Calculated properties

Formula & Space group & Theory & Remark & Result & lab value \\
\hline
Mn₇V₅O₁₆ & P1̄ & r2SCAN+U & - & bulk modulus 159 GPa & - \\
Ge₂Cl₃F(001) & P1̄ & r2SCAN+rVV10 & edges about 0.4 eV deeper on a face of like energy & electron affinity (semilocal DFT) 3.21 eV; ionization energy (IE) calculated with a semilocal XC functional 6.91 eV & - \\
Sc₃SnO & P4/mbm & r2SCAN+rVV10 & - & density 5.12 g/cm³; formation energy ΔEcp relative to the most competing phases 50 meV atom⁻¹; atomization energy per atom 5.47 eV/atom; electronic DOS g(EF) 0.61 per eV per atom & - \\
ZnAl2O4 spinel & Fd-3m & r2SCAN+rVV10 & - & ΔEf -2.95 eV/atom & formation enthalpy -493.6 kcal/mol (gahnite, 298 K) \\
(H3O)4HfRuF12 & P-1 & r2SCAN+rVV10 & the magnetic order is undecided & magnetic moment per atom 0.07 μ_B/atom & - \\
Bi₂GeO₅ & Cmc2₁ & HSE06 & - & theoretical bandgap energy 3.87 eV & Bi2GeO5 (orthorhombic, Cmc21): optical gap 3.35 eV (powder, nanostructure, from absorption edge near 370 nm, nanosheet microflowers, UV-vis diffuse reflectance) \\
Mg₂CdSe₃ & Cmc2₁ & r²SCAN & - & density 4.06 g/cm³; formation energy ΔEcp relative to the most competing phases 1 meV atom⁻¹; atomization energy per atom 3.25 eV/atom & - \\
RbBa₄Sb₃O(310) & I4/mcm & r2SCAN+rVV10 & may be polar & surface energy 0.60 J m⁻² & - \\
Ca₄Ta₆O₁₉ & I23 & DD-r2SCANH with spin-orbit coupling & - & offset of the lowest direct gap above the band gap computed with DD-r²SCANH 0.00 eV & - \\
Sc₅C & C2/m & r²SCAN & - & V/N 21.6 Å^3/atom & - \\
lithium lanthanum double tungstate & P1̄ & r²SCAN & - & theoretical bandgap energy 3.99 eV & - \\
Ca₂Pt₈P(151) & Amm2 & the study of adsorption in HSE06 (starting from r2SCAN's structures) & on one of two sides that nearly tie & OH adsorption energy (HSE06) -0.32 eV & - \\
antiperovskite Ca₃BiN & Pm3̄m & G0W0@r2SCAN & - & theoretical G₀W₀ gap 1.39 eV & - \\
Mg₃In(0001) & R3̄m & r²SCAN & on (0001), next to Mg & EFS(H₂O dissociation, adjacent fragments, r²SCAN) -2.27 eV & - \\
Ca₂Pd₃Cu(123̄2) & R3̄m & r²SCAN & - & E_vac − EF 3.37 eV & - \\
Bi₂SeS₂ & Pnma & rev-vdW-DF2 & - & V/N 27.7 Å^3/atom & - \\